Calculated properties

According to vdW-DF-cx, Ir2As2TeSe (P21) (remark: doubtful: it includes the strain energy of another functional's geometry) has an E_f of -0.44 eV per atom.
According to WC, Mg3SeTe2 (Cc) (remark: doubtful: it includes the strain energy of another functional's geometry) has an E_f of -0.97 eV per atom.
According to MS0, Ti2Au2Al3Ga (Fmmm) (remark: doubtful: it includes the strain energy of another functional's geometry) has an E_f of -0.62 eV per atom.
According to SevenNet-0 (machine-learned potential), Ag4Ga4Se7S (P1) has an E_f of -0.47 eV per atom.
According to PET-OMat-S (machine-learned potential), CoPt4Zn (P4/mmm) has an E_f of -0.25 eV per atom.
According to r²SCAN-L, CaAuZn3 (Cmcm) (remark: doubtful: it includes the strain energy of another functional's geometry) has an E_f of -0.38 eV per atom.
At the DFT-r2SCAN level, Hf8ZrTi3N4 (C2/m) shows an E_f of -1.04 eV per atom.
At the OFR2 level, Cs2AgAuCl5F (Fmm2) (remark: doubtful: it includes the strain energy of another functional's geometry) shows an E_f of -1.30 eV per atom.